Simulation summary

When Re substituting for Mo in Mo4MnB2Si (Fmmm) (1 in 16) is calculated with HSE (remark: not the ground state), the density of states within about 0.4 eV of the Fermi level is 0.386 states/eV per atom, the spin polarisation near the Fermi level is 20.82 %, the net spin moment of the cell is 12.82 μB and the largest spin moment on one atom is 3.364 μB. When a neutral Ca-on-Sr antisite in IrCa$_2$Sr (Cmcm, no. 63) (24-atom cell) is calculated with HSE, the density of states within about 0.4 eV of the Fermi level is 0.439 states/eV per atom. When Pb substituting for In (site 1 of 5) in In5GaP4Sb2 (Pm) (1 in 10) is calculated with r²SCAN, the substitution energy is 1.42 eV. When a Se atom occupying a Cl lattice site in UNaCs$_2$Cl$_6$ (Fm$\bar{3}$m, no. 225) (16.7% Se) is calculated with PBEsol+SOC (remark: doubtful: the moment doesn't fit the electron count, so bands are partly filled on this k-mesh), the net spin moment of the cell is 1.562 μB, the largest spin moment on one atom is 1.629 μB and the largest orbital moment on one atom, in size is 3.826 μB. We ran HSE on Pt$_8$Sb (C2/m, no. 12) and found that its density of states within about 0.4 eV of the Fermi level is 0.727 states/eV per atom. We ran r2SCAN+rVV10 on a neutral Fe-on-Ti antisite in Fe$_4$NbTi (F$\bar{4}$3m, no. 216) (24-atom cell) (remark: doubtful) and found that its density of states within about 0.4 eV of the Fermi level is 0.867 states/eV per atom, its spin polarisation near the Fermi level is -5.48 %, its net spin moment of the cell is 33.47 μB and its largest spin moment on one atom is 3.154 μB. We ran optPBE-vdW on a neutral Se-on-S antisite in W$_3$TaS$_2$Se$_6$ (P$\bar{6}$m2, no. 187) (48-atom cell) and found that its density of states within about 0.4 eV of the Fermi level is 0.186 states/eV per atom. When an In$_3$Pd$_2$Sc$_3$(10$\bar{1}$0) slab (P$\bar{6}$2m, no. 189) (6.4 Å film) is calculated with r2SCAN+rVV10+SOC, the computed band gap is 0.00 eV.